crystal  space group  case  theory  remark  result
CuAl2-type dimolybdenum boride  -  geometry optimized at the r²SCAN level  r2SCAN with spin–orbit coupling + Boltzmann transport with a constant mean free path  the same calculation in r2SCAN missed its lab check; the lattice has imaginary phonons at 295 K in one or more functionals  ordinary weak-field Hall coefficient at 295 K (negative if electron-like) (field along a) -1.51 ×10⁻¹⁰ m³/C; ordinary weak-field Hall coefficient at 295 K (negative if electron-like) (field along c) -0.491 ×10⁻¹⁰ m³/C; ordinary weak-field Hall coefficient at 295 K (negative if electron-like) (averaged over directions) -1.17 ×10⁻¹⁰ m³/C
amorphous indium zinc oxide with an atomic In:Zn ratio of 1:2  -  Zn atom (bonded to 4 O at 1.92 to 2.02 Å), quenched sample no. 1, free of defects  r2SCAN  such values missed their lab check; a learned potential made the glass  quadrupole coupling C_Q of ⁶⁷Zn 29.5 MHz; field-gradient asymmetry η 0.18
CH₃C(CH)O(a) → CH₃CCH(a) + O(a) on TiN(100)-N/Ti  -  -  harmonic transition-state theory on optB88-vdW//rev-vdW-DF2  the same calculation in rev-vdW-DF2 missed its lab check on barriers  log10 of the forward rate constant in s⁻¹ (200 °C) -1.2; log10 of the forward rate constant in s⁻¹ (300 °C) 1.5; log10 of the forward rate constant in s⁻¹ (400 °C) 3.5; log10 of the backward rate constant in s⁻¹ (300 °C, per site at unit coverages) 10.0
the aqueous equilibrium [Cr(H2O)6]³⁺ + Cl⁻ ⇌ [CrCl(H2O)5]²⁺ + H2O  -  -  ωB97M-V/SMD//B3LYP-D4 with no outer waters  this method missed its lab check; the method's mean absolute error on like measurements is 8.1 log units  log10 of the binding constant at 25 °C 11.4; standard Gibbs energy of reaction at 25 °C -65.0 kJ/mol
(10-14) CoCl₂ surface  -  reaction Co* + 2 Cl* + 2 CO(g) → Co vacancy + CoCl2(CO)2(g) at a top Co atom (originally bonded to 5 Cl), 1.49 nm² surface cell  r2SCAN+rVV10  not checked against measurements; another spin state is close in energy  overall reaction energy per atom removed 0.89 eV
Ta (elemental tantalum)  Im-3m  jump of one solute Cu atom into a neighboring Ta vacancy, hop length 2.86 Å, hop vector (0.5, 0.5, 0.5) in units of the lattice vectors a, b, c  PBEsol  not checked against measurements  energy barrier 0.77 eV
layered hexagonal GaN doped with 8.33 cat% Y, held flat  -  fully relaxed Ga₄₄Y₄N₄₈ supercell, one special quasi-random structure  r2SCAN  not checked against measurements  energy relative to the wurtzite phase 422.1 meV per formula unit
O on S's site in free-standing monolayer 1T-SnS2  -  -  r2SCAN+rVV10  such values missed their lab check  transition level above valence band (+2/0) -0.44 eV; transition level below conduction band (+2/0) 2.39 eV; transition level relative to the vacuum level (+2/0) -7.55 eV
gaseous RhBr(CO)3⁻  -  doublet, anion of: bromotricarbonylrhodium  ωB97X-D3(BJ)  -  zero-point energy 0.644 eV; lowest harmonic wavenumber 30 cm-1; highest harmonic wavenumber 2099 cm-1
an O vacancy near the interface of amorphous SiO2 on monolayer MoS2  -  1.8 Å into the amorphous SiO2 from interface 1, at a site bonded to 2 Si, Fermi level at the VBM of monolayer MoS2, against O2 molecules  r2SCAN+rVV10  one site in one model; not checked against measurements  formation energy (charge 0) 5.87 eV
reaction MoCp2Cl2* + Si(CH3)3* → MoCp2Cl* + SiCl(CH3)3* on Mo(110)  -  -  rev-vdW-DF2  the barrier may be far too high, as the path may not begin at the reactant's lowest pose  Mo-Cl distance in the transition state (breaking bond) 4.59 Å; Cl-Si distance in the transition state (forming bond) 3.46 Å; magnitude of the transition state's imaginary frequency (rigid slab) 41 cm-1; net Bader charge on the adsorbate in the transition state -1.34 e; zero-point correction to the forward barrier 0.03 eV
Si₂N₂O/Si(001)  -  Si dangling bond (backed by three Si, a centre of the Pb family) near the interface, 0.8 Å into the Si from interface 1, total charge +1, reaction: among the atoms of Si-H + H in a bond of the channel, a step that breaks Si-H and forms Si-Si and H-H  r2SCAN + transition-state theory with a kT/h prefactor  one path at one site in one model; a more direct path may be much lower; the same calculation in HSE06 missed its lab check  log10 of the zero-point-corrected forward rate per second (at 125 °C) -1.2; log10 of the zero-point-corrected forward rate per second (at 400 °C) 4.8; log10 of the zero-point-corrected reverse rate per second (at 125 °C) 6.9; log10 of the zero-point-corrected reverse rate per second (at 400 °C) 9.6
tetragonal strontium titanium trioxide  -  V_{O}-V_{Ti} associate, charge -2, on the O site with 2 Ti at 1.96 Å and 4 Sr at 2.67 to 2.85 Å, atom: Sr with 12 O at 2.64 to 3.15 Å, 3.1 Å from the defect  r2SCAN ΔSCF  such values missed their lab check, which had only other elements  core-level Sr 3d binding-energy shift (relative to the perfect crystal) 0.12 eV; initial-state part of the Sr 3d shift (relative to the perfect crystal) 0.12 eV; final-state (screening) part of the Sr 3d shift (relative to the perfect crystal) 0.00 eV
β-ZrF₄(100) slab with one ZrF₄ unit added  -  reaction Zr(py)* + pyridine(g) → Zr(py)2* (py = pyridine) at the added Zr atom (originally bonded to 6 F), 1.54 nm² surface cell  ωB97M-V//r2SCAN+rVV10  not checked against measurements; a state may be metastable; crowded by its periodic images  reaction energy of the ligand's uptake -1.40 eV
the gas-phase dissociative electron attachment e⁻ + C5F10O → i-C3F7 + CF3CO⁻  -  parent molecule: perfluoro(3-methyl-2-butanone)  PBE0-D3(BJ)//ωB97X-D3(BJ)  not checked against measurements  thermochemical threshold energy at 0 K 1.71 eV
short-circuited Ir(111)/wurtzite AlN(0001)/Ir(111) capacitor  -  monodomain ferroelectric 8 cation layers thick, fcc Ir constrained to its in-plane lattice, abrupt interfaces  r2SCAN+rVV10  the same calculation in HSE06 missed its lab check  electron barrier (interface that the polarization points away from) 3.24 eV; electron barrier (interface that the polarization points toward) 3.44 eV; hole barrier (interface that the polarization points away from) 1.69 eV; hole barrier (interface that the polarization points toward) 1.50 eV
ReTaSi  Ima2  r2SCAN-relaxed structure, c < a < b  LAK  -  mean Fermi velocity 3.56 ×10⁵ m/s
amorphous InGaZnO4 of low density (5.24 g/cm³)  -  O atom (bonded to 1 In and 3 Zn; 3.22 Å from the defect) at interstitial H (charge +1; as a hydroxyl; nearest metals Zn at 2.4 Å, In at 2.6 Å, Zn at 2.6 Å, Zn at 2.8 Å and In at 2.9 Å)  r2SCAN  such values missed their lab check; a learned potential made the glass  quadrupole coupling C_Q of ¹⁷O 1.91 MHz; field-gradient asymmetry η 0.88
gaseous Sb(CF3)  -  name: (trifluoromethyl)antimony  ωB97M-V//ωB97X-D3(BJ)  not checked against measurements  vertical ionization energy 9.00 eV; adiabatic ionization energy 8.98 eV; vertical electron affinity 1.77 eV; adiabatic electron affinity 1.87 eV; anion vertical detachment energy 1.93 eV
Al₄Zr₂C₅  R-3m  geometry optimized at the r²SCAN level  HSE06 + Boltzmann transport with a constant mean free path  the same calculation in r2SCAN missed its lab check; so anisotropic that a polycrystal's value can lie far from the mean  apparent carrier density from the size of the mean Hall coefficient at 295 K 0.608 ×10²² cm⁻³; Hall mobility at 295 K per nm of mean free path 2.02 cm²/(V s)
an isolated pair of neutral Na and Mo atoms  -  lowest electronic state found, classical scattering by the repulsive part of the potential, by centre-of-mass energy  scalar-relativistic CCSD(T)  not checked against measurements; less sure, as one determinant describes the pair poorly  momentum-transfer cross section (at 100 eV) 3.47 Å²; momentum-transfer cross section (at 300 eV) 1.92 Å²; momentum-transfer cross section (at 1000 eV) 0.953 Å²; momentum-transfer cross section (at 3000 eV) 0.447 Å²
hydroxylated (10-10) surface of wurtzite ZnO (3.0 terminal OH/nm², 3.0 bridging OH/nm², 3.0 H₂O/nm²)  -  band of the O-H stretch of OH bonded to Zn (4 modes per cell), cell area 1.3 nm²  rev-vdW-DF2  not checked against measurements  infrared intensity (per cell, field normal to the surface) 42 km/mol
c-elemental silicon  -  Sb_{Si}-V_{Si} associate, charge -2, spin 1/2, about D3d symmetry, nucleus: Si with 4 Si at 2.36 Å, 3.84 Å from the atom with the most spin, mean of 6 alike  r2SCAN on HSE06 geometries  probably depends on the cell's size; sensitive to the k-mesh; rough, as it's sensitive to the k-mesh; the isotropic part lacks core polarization  isotropic ²⁹Si hyperfine coupling a -5.59 MHz; axial ²⁹Si hyperfine coupling b (A∥ = a + 2b) -0.17 MHz
interstitial H near the interface of orthorhombic Hf0.5Zr0.5O2(100) on amorphous SiO2  -  2.7 Å into the amorphous SiO2 from interface 2, bonded to 1 O at charge +1, bonded to 1 Si + 1 Zr at charge -1  HISS  one site in one model; its depth differs with its charge; the same calculation in HSE06 missed its lab check  effective correlation energy U (charge 0) -4.18 eV